{"formula": "trigonal MoCr₃Al₂C₂", "sg": "P3m1, no. 156", "xc": "SCAN", "density of states within about 0.2 eV of the Fermi level [states/eV per atom]": 0.671}
{"formula": "orthorhombic Sc₂O₂Se", "sg": "Immm, no. 71", "xc": "MS-PBEl", "hole mass (harmonic mean over directions) [m_e]": 1.213}